DFT results

Q: What does r²SCAN give for 3C-SiC (space group F-43m)?
A: The maximum polar-mode LO frequency ω_LO is 979 cm⁻¹.
As measured, it has a zone-centre LO phonon of 972 cm⁻¹ (3C, bulk value).

Q: What does r²SCAN give for BaGe6N8 (space group Imm2)?
A: The maximum polar-mode LO frequency ω_LO is 933 cm⁻¹.

Q: What does r²SCAN and r²SCAN+rVV10 give for monoclinic Ba2Mg2As3 (space group C2/m)?
A: The maximum polar-mode LO frequency ω_LO is 306 cm⁻¹.

Q: What does r²SCAN give for monoclinic lithium dysprosium tetraphosphate (space group C2/c)?
A: The maximum polar-mode LO frequency ω_LO is 1338 cm⁻¹.

Q: What does r²SCAN give for triclinic SrWON2 (space group P1)?
A: The maximum polar-mode LO frequency ω_LO is 1054 cm⁻¹.

Task: estimate the r²SCAN result for monoclinic Zn4V2O9 (space group P21).
Answer: maximum polar-mode LO frequency ω_LO 987 cm⁻¹

Task: estimate the r²SCAN and HSE06 result for MnPd3O8 (space group R-3m).
Answer: maximum polar-mode LO frequency ω_LO 662 cm⁻¹

Q: What does r²SCAN give for rhombohedral KPd2O3 (space group R-3m)?
A: The maximum polar-mode LO frequency ω_LO is 599 cm⁻¹.

Q: What does r²SCAN give for monoclinic SrZrSi2O7 (space group C2)?
A: The maximum polar-mode LO frequency ω_LO is 1087 cm⁻¹.

Q: What does r²SCAN and r²SCAN+rVV10 give for Sr2ZnSb2 (space group Cmc21)?
A: The maximum polar-mode LO frequency ω_LO is 183 cm⁻¹.

Q: What does r²SCAN and r²SCAN+rVV10 give for orthorhombic K2Pd3Se4 (space group Fddd)?
A: The maximum polar-mode LO frequency ω_LO is 255 cm⁻¹.

Task: estimate the r²SCAN and r²SCAN+rVV10 result for tetragonal Zn3BeTe4 (space group I-42m).
Answer: maximum polar-mode LO frequency ω_LO 448 cm⁻¹

Task: estimate the r²SCAN and r²SCAN+rVV10 result for tetragonal La2Hf2O5Te2 (space group I4/mmm).
Answer: maximum polar-mode LO frequency ω_LO 966 cm⁻¹

Q: What does r²SCAN and HSE06 give for cubic tricobalt tetrasulfide (space group Fd-3m)?
A: The maximum polar-mode LO frequency ω_LO is 381 cm⁻¹.

Q: What does r²SCAN give for tetragonal Rb2PdH4 (space group P42/mnm)?
A: The maximum polar-mode LO frequency ω_LO is 1588 cm⁻¹.

Task: estimate the r²SCAN and r²SCAN+rVV10 result for orthorhombic Sr3SiO (space group Imma).
Answer: maximum polar-mode LO frequency ω_LO 363 cm⁻¹